formula	method	remark	log10 k_des (s⁻¹) at 200 °C	log10 k_des (s⁻¹) at 300 °C	log10 k_des (s⁻¹) at 400 °C
AlH3 adsorbed on Al/Ni-terminated NiAl(110)	detailed balance with unit sticking on optB88-vdW//rev-vdW-DF2	the same calculation in rev-vdW-DF2 missed its lab check on binding energies	-4.1	-0.6	1.9